DFT results

Sr2ZrPbO6 (C2/m) | r2SCAN | D_calc 6.612 g/cm^3 | mean distance to the closest neighbouring atom 2.177 Å | lattice parameter a 10.14 Å | cell parameter along the b axis 5.874 Å | lattice parameter c 5.899 Å | lattice parameter β (conventional cell) 125.5 degrees
C14 TiCr2, at a pressure of 9 GPa | r2SCAN | (V − V0)/V0 -3.855 %
HfTiFe3As2 (R3m, #160) | PBEsol | cell volume per atom 13 Å³ per atom
AgRhSi2 (P2_1/m, #11) | PBEsol | cell volume per atom 15 Å³ per atom
MgZn3Se3Te (Imm2, #44) | r2SCAN | cell volume per atom 25 Å³ per atom
ScNaSnS4 (Imma) | r2SCAN | ΔHf -1.3 eV atom⁻¹
In6Se5S (P3m1) | PET-OMAD-S+D3(BJ) (machine-learned potential) | cell volume per atom 27 Å³ per atom
Y3CuSe6 (P-1) | PET-MAD-S 1.6 (machine-learned potential) | cell volume per atom 25 Å³ per atom
Ca2LaPt2PdGa3 (Amm2, #38), at a pressure of 6 GPa | HSE12 | cell volume per atom 19 Å³ per atom
SiIBr2 (C2/m, #12) | MACE-MPA-0+D3(BJ) (machine-learned potential) | cell volume per atom 37 Å³ per atom
TaNb3Co2Si4 (Cm, #8) | r2SCAN | D_calc 8.200 g/cm^3 | mean distance to the closest neighbouring atom 2.400 Å | lattice parameter a 8.550 Å | cell parameter along the b axis 5.016 Å | lattice parameter c 7.178 Å | lattice parameter β (conventional cell) 114.8 degrees
InGa5P6 (Pmm2, #25) | GFN1-xTB (tight binding) | Hill-averaged shear modulus GH 37.00 GPa | Young's modulus (Voigt–Reuss–Hill average) 94.67 GPa | Poisson's ratio (Hill) 0.279 | HV (empirical estimate) 5.587 GPa | vL (polycrystal) 5.548 km/s | polycrystalline transverse sound velocity 3.070 km/s